compound; symmetry; case; method; remark; substitutional energy [eV]
PtSeTe; C2/m; Br_Te defect, site fraction 1/12; N12; doubtful: it includes the strain energy of another functional's geometry; 0.4
ordered In0.4Ga0.6P0.6As0.4; Cm; Cd_Ga defect (site 2 of 3), site fraction 1/9; r²SCAN; doubtful; 1.0
IrNb; P4/mmm; Cd_Nb defect, site fraction 1/16; r²SCAN; -; 1.6
cotunnite hafnium oxide; Pnma; Pb_Hf defect, site fraction 1/8; r²SCAN; -; 8.9
silicon (Si); -; Cd_Si defect, site fraction 1/54; PBEsol; doubtful; 2.1
MgMo2Si2; P4/mbm; Ta substituting for Mo, 1 in 12; PBEsol; -; 0.0
AsCoFe; P-62m; Ru_Fe defect, site fraction 1/9; PBEsol; -; 0.1
AgAuBaMg2; I4mm; K_Ba defect, site fraction 1/5; r²SCAN; -; 1.2
AlC2Hf4Se; P-6m2; Te_Se defect, site fraction 1/4; HSE06; -; 1.9
MgP2; Cmce; Te_P defect (4-fold site), site fraction 1/24; LDA; doubtful: it includes the strain energy of another functional's geometry; 1.4
Ag2ZnSnSTe3; Cm; I substituting for Te (site 2 of 2), 1 in 12; PBEsol; -; -0.2
pyrite-type tin dioxide; Pa-3; Ni_Sn defect, site fraction 1/16; PBEsol; -; 4.2
B20 GeRu; P2_13; Os_Ru defect, site fraction 1/16; SOGGA; doubtful: it includes the strain energy of another functional's geometry; 0.7
Ti3WAl2C2; P3m1; Mo substituting for Ti (site 2 of 3), 1 in 12; PBEsol; -; 0.8
ordered Ga0.375Al0.625P0.25As0.75; R3m; Mg_Al defect (site 4 of 5), site fraction 1/15; PBEsol; -; 0.9
Cd7Se5Te2; R3m; Hg_Cd defect (site 7 of 7), site fraction 1/21; r2SCAN+D3(BJ)-ATM; -; 0.9
beta1-AlCu3; -; Si_Al defect, site fraction 1/8; PBEsol; doubtful; 0.4
La3Ru; Pnma; Os substituting for Ru, 1 in 8; r2SCAN+rVV10; -; 0.4
AgAlO2; P63/mmc; Cu substituting for Ag, 1 in 8; r²SCAN; -; -0.2
NTiZr3; R-3m; Se_N defect, site fraction 1/7; HSE06; -; 2.5
MnSe4Y2; I4_1/amd; Ga_Mn defect, site fraction 1/4; PBEsol; -; -0.2
La3MnGaS7; P63; Se substituting for S (site 1 of 3), 1 in 14; r2SCAN+rVV10; not the ground state; 0.6
Ti6IrBi; Pm-3; Co substituting for Ir, 1 in 4; PET-OMat-S (machine-learned potential); -; 1.9
BaLaO6Ti2; P4/mmm; Hf_Ba defect, site fraction 1/4; HSE06; -; 5.4